Simulation summary

cubic Al1 Ni1 (#221), complex of one Ni atom on an Al site and one Al vacancy by r²SCAN (remark: not checked against measurements; its lowest form is Ni vacancy plus 2 × Ni on Al's site) → migration volume 6.8 Å³, Vineyard attempt frequency 3.9 THz, magnitude of the saddle's imaginary frequency 4.8 THz
amorphous ternary oxide containing indium and zinc in a mole ratio of 1 to 5, O atom (neighbours Zn at 1.97 Å (which has 4 O), Zn at 2.04 Å (4 O), Zn at 2.11 Å (4 O), In at 2.11 Å (5 O)), defect-free, quenched sample 2 by HSE06 ΔSCF on r2SCAN geometries (remark: not checked against measurements; a learned potential made the glass) → core-level O 1s binding-energy shift (relative to its element's mean in the defect-free film) 0.60 eV
the reaction CH3CH2CH2CH* → CH3CH2CH2C* + H* on CoSi(100) by non-spin-polarized r2SCAN+rVV10//rev-vdW-DF2 (remark: the same calculation in rev-vdW-DF2 missed its lab check; these minima needn't be the lowest) → forward barrier from the local minimum just before the transition state 0.206 eV, reverse barrier from the local minimum just after the transition state 0.248 eV
CH2CH + O → CH2C + OH reaction with all species adsorbed on Ir(211) by harmonic transition-state theory on RPBE//rev-vdW-DF2 → log10 of the forward rate constant in s⁻¹ (200 °C, per site at unit coverages) -7.2, log10 of the forward rate constant in s⁻¹ (300 °C, per site at unit coverages) -3.7, log10 of the forward rate constant in s⁻¹ (400 °C, per site at unit coverages) -1.3, log10 of the backward rate constant in s⁻¹ (300 °C, per site at unit coverages) -2.0